Computed values

Rh2Au (P-3m1) by r²SCAN → c33 335.9 GPa, c44 69.89 GPa, Hill-averaged Poisson ratio 0.329, polycrystalline longitudinal sound velocity 4.762 km/s, aggregate shear-wave velocity VS 2.402 km/s, Debye temperature ΘD from the average sound velocity 324.8 K
TaW6Nb (P4/mmm) by HSE06 → c33 507.4 GPa, c44 110.9 GPa, Hill-averaged Poisson ratio 0.310, polycrystalline longitudinal sound velocity 5.154 km/s, aggregate shear-wave velocity VS 2.703 km/s, Debye temperature ΘD from the average sound velocity 355.6 K
strontium palladium oxide (SrPd2O6) (P-31m, trigonal) by GGA-PBEsol → c33 96.86 GPa, c44 37.06 GPa, Hill-averaged Poisson ratio 0.344, polycrystalline longitudinal sound velocity 5.131 km/s, aggregate shear-wave velocity VS 2.499 km/s, Debye temperature ΘD from the average sound velocity 349.7 K
CuAgSn6 intermetallic (R-3, rhombohedral) by GGA-PBEsol → c33 66.12 GPa, c44 16.50 GPa, Hill-averaged Poisson ratio 0.390, polycrystalline longitudinal sound velocity 3.278 km/s, aggregate shear-wave velocity VS 1.390 km/s, Debye temperature ΘD from the average sound velocity 162.3 K
ScNi3Ga2 (P63/mmc) by HSE06 → c33 208.4 GPa, c44 70.88 GPa, Hill-averaged Poisson ratio 0.282, polycrystalline longitudinal sound velocity 5.703 km/s, aggregate shear-wave velocity VS 3.142 km/s, Debye temperature ΘD from the average sound velocity 438.1 K
potassium sodium yttrium chloride (KNa2YCl6) (R3, rhombohedral) by GGA-PBEsol → c33 26.51 GPa, c44 8.62 GPa, Hill-averaged Poisson ratio 0.337, polycrystalline longitudinal sound velocity 3.528 km/s, aggregate shear-wave velocity VS 1.749 km/s, Debye temperature ΘD from the average sound velocity 193.6 K
MoHfSi2C4 (P3m1, trigonal) by r²SCAN → c33 371.0 GPa, c44 22.74 GPa, Hill-averaged Poisson ratio 0.363
Mo3Pt5 intermetallic (P4/mmm, tetragonal) by r²SCAN → c33 442.4 GPa, c44 118.3 GPa, Hill-averaged Poisson ratio 0.301, polycrystalline longitudinal sound velocity 5.085 km/s, aggregate shear-wave velocity VS 2.715 km/s, Debye temperature ΘD from the average sound velocity 364.5 K
La2SiBr2 (R-3m, rhombohedral) by rVV10 → c33 32.81 GPa, c44 11.41 GPa, Hill-averaged Poisson ratio 0.273
ruthenium iridium silicide (RuIr2Si2) (P-3m1, trigonal) by GGA-PBEsol → c33 322.1 GPa, c44 127.9 GPa, Hill-averaged Poisson ratio 0.314, polycrystalline longitudinal sound velocity 5.561 km/s, aggregate shear-wave velocity VS 2.896 km/s, Debye temperature ΘD from the average sound velocity 401.4 K
ordered WMn2Ge0.5Si0.5 (P4/mmm, tetragonal) by r²SCAN → c33 499.6 GPa, c44 110.2 GPa, Hill-averaged Poisson ratio 0.296, polycrystalline longitudinal sound velocity 6.199 km/s, aggregate shear-wave velocity VS 3.336 km/s, Debye temperature ΘD from the average sound velocity 480.9 K
W5Se2 (I4/mmm) by r²SCAN+D3(BJ) → c33 122.5 GPa, c44 6.09 GPa, Hill-averaged Poisson ratio 0.337